Simulation summary

compound; symmetry; case; theory; result
rhombohedral Ca2Mn3Sb2O12; R3; -; DFT (r2SCAN); formation energy -2.18 eV per atom
orthorhombic GeF2; P212121; compare: mixture; RPBE against the same mixture; ΔE_RPBE vs. competing-phase mixture -89 meV/atom
hexagonal ScMn6Ga2Ge4; P6/mmm; -; DFT (PBE); calculated Eg 0.00 eV
SrBeSi2N4; P-62c; -; G0W0 with the Bethe-Salpeter equation (from r2SCAN); "calculated optical band gap (G0W0-BSE) 4.44 eV; lowest zero-momentum exciton energy EX (G0W0/BSE) 4.44 eV; calculated exciton binding energy included in the optical gap 0.29 eV"
orthorhombic AgNiF3; Pnma; -; DFT (PBE); "crystal density 5.86 g/cm³; E_compound − E_competing phases -7 meV/atom; E_coh 3.56 eV per atom"
hexagonal Sc2Co3Al; P63/mmc; -; DFT (r2SCAN); total magnetic moment per atom 0.61 μB per atom
tetragonal LiAl(SO4)2; P-4; -; hybrid DFT (HSE06); total magnetic moment per atom 0.00 μB per atom
NaBiS2; R-3m; -; DFT (PBE); "crystal density 5.03 g/cm³; E_coh 3.19 eV per atom"
rhombohedral Na3Zr2Sn2N5; R3m; -; hybrid DFT (HSE06); calculated direct band gap 1.90 eV
NiPd2H; P-3m1; -; DFT (r2SCAN); "maximum local magnetic moment 1.10 μB; magnetization 0.00 T; absolute spin polarisation at the Fermi level 0.0 %; min(E_non-FM) − EFM -13 meV per magnetic atom"
Ta4MnB5; Cmcm; compare: mixture; RPBE; "V0 (RPBE) 11.00 A^3/atom; ΔEf (RPBE) -0.720 eV per atom; RPBE max. site moment 2.02 μB"
CsNa4Pt; I4/mcm; -; DFT (r2SCAN); total magnetic moment per atom 0.00 μB per atom
orthorhombic K2PtAs2; Cmcm; -; DFT (r2SCAN); formation energy -0.62 eV per atom
cubic Li2MgSn; F-43m; -; r2SCAN+rVV10; total magnetic moment per atom 0.00 μB per atom
monoclinic RbAgB2Se4; P2/m; -; r2SCAN+rVV10; volume 24.9 A^3/atom
monoclinic Rb2GeO3; C2/c; -; r2SCAN+U; crystal density 4.77 g/cm³